compound	symmetry	system	theory	result
Hg6Se5S	C2, #5	-	r2SCAN+D3(BJ)	mean distance from Se to its 2 nearest neighbours 2.513 Å; mean distance from S to its 2 nearest neighbours 2.399 Å
SrNi2As2	P-3m1, #164	-	r²SCAN	density of states within about 0.2 eV of the Fermi level 0.583 states/eV per atom; Drude plasma energy (mean over directions) 4.570 eV; Drude plasma energy (in the basal plane) 5.026 eV; Drude plasma energy (along c) 3.485 eV; resistivity times mean free path, ρλ (mean over directions) 12.88 10⁻¹⁶ Ω m²; resistivity times mean free path, ρλ (in the basal plane) 10.72 10⁻¹⁶ Ω m²
Co2HfSi2	I4/mmm	-1% biaxial strain in the (110) plane	WC	density of states within about 0.2 eV of the Fermi level 0.506 states/eV per atom
In2Ga3Al2As7	R3m, #160	-	PET-MAD-S 1.6 (machine-learned potential)	lowest optical phonon at the zone centre (negative if imaginary) 30.89 cm⁻¹; mean lattice thermal conductivity at 300 K 17.13 W/(m K); lattice thermal conductivity across the c axis at 300 K 20.35 W/(m K); lattice thermal conductivity along the c axis at 300 K 10.70 W/(m K); mean lattice thermal conductivity at 300 K with a single isotope of each element 17.29 W/(m K)
YAuC2	Amm2, #38	at the lattice parameters of YRhC2	HSE	density of states within about 0.2 eV of the Fermi level 0.183 states/eV per atom; mean Fermi velocity 6.372 10⁵ m/s
Fe4Pt5	I4/mmm, #139	-	HISS	calculated band gap 0.00 eV
CaAg2Ga	R-3m, #166	-	GGA-PBEsol	lowest optical phonon at the zone centre (negative if imaginary) 32.31 cm⁻¹
LaThN2I	P2_1/m, #11	under 2 GPa	SevenNet-0+D3(BJ) (machine-learned potential)	lowest optical phonon at the zone centre (negative if imaginary) 47.98 cm⁻¹
RhPtSi	F-43m	-	GGA-PBEsol	formation energy -0.83 eV/atom
Pb2Sn2SeTe3	R3m, #160	(0001) biaxial strain, ε = +0.5%	MACE-MPA-0 (machine-learned potential)	energy relative to the unstrained cell 0.265 meV/atom; mean in-plane stress, positive in tension 0.258 GPa
GaAl2As3	Cmc2_1, #36	-	r2SCAN+D3(BJ)-ATM	volume 22.6 Å³/atom
Sc2CoIn	P4/mmm	-1% biaxial strain in the (100) plane	r²SCAN	lowest optical phonon at the zone centre (negative if imaginary) 124.6 cm⁻¹